DFT results

formula	space group	system	theory	density of states within about 0.2 eV of the Fermi energy [states/eV per atom]
Au-In-Bi compound Au3InBi	P3m1	-	PBEsol	0.348
Zr6RuSi2 (zirconium ruthenium silicide)	P-62m	on the lattice of Zr6RuGa2	OFR2	0.995
Ru8Ni	I4/mmm	-	HSE06	0.803
MoTiGaC (molybdenum titanium gallium carbide)	P-3m1	-	vdW-DF3-opt2	0.309